DFT results

[PBEsol ΔSCF on r²SCAN+rVV10 geometries] bare Ir(111), surface Ir atom (bonded to 9 Ir, and to S of the adsorbate; 0.1 Å above the adsorbate-free surface's top heavy atom; one of 2 alike) beside reacted SOCl2 (split into OS (on Ir) and 2 × Cl (on Ir)), coverage 0.98 per nm² (remark: other products may be lower): core-level Ir 4f7/2 binding energy (from the Fermi level, calibrated to one measured line) = 60.52 eV, core-level Ir 4f7/2 binding-energy shift (relative to the substrate's own line) = -0.29 eV